Simulation summary

## initially bare α-quartz SiO2(0001), closed by siloxane bridges, after replacing 2.8 O per nm² by 2 Cl each, reaction O(surface) + 2 HCl(g) → 2 Cl(surface) + H2O(g), 1.44 nm² cell
r²SCAN+rVV10 results
remark: not checked against measurements; a rebuilt layer, which a real surface needn't reach
mean ΔE_rxn from zero up to this coverage: 0.20 eV
average reaction energy from 1.4 per nm² to this coverage: 0.16 eV

## the reaction HCO* → CO* + H* on N-terminated ε-TaN(10-11)
rev-vdW-DF2 results
remark: not checked against measurements
ΔE_rxn (species adsorbed separately): 0.44 eV

## gaseous ZrCl3(OtBu), name: (tert-butoxo)trichlorozirconium
ωB97M-V without VV10//ωB97X-D3(BJ) results
permanent dipole moment: 4.03 D

## Cl at the Mo/TaN coincidence phase boundary, (110) plane of Mo against the N-terminated (0001) plane of WC-type TaN, A = 1.05 nm² per solute, coincidence lattice of 15:14 surface meshes, azimuthal rotation 0.4°, TaN strained by 1.4% and -0.7%
GGA-PBEsol results
remark: the same calculation in r2SCAN missed its lab check; an idealized interface, with no sites tried inside the TaN; the fracture surfaces are metastable
change in Griffith work of interfacial separation per solute atom (Rice-Wang, negative if embrittling), solute on the molybdenum fracture surface: -4.93 eV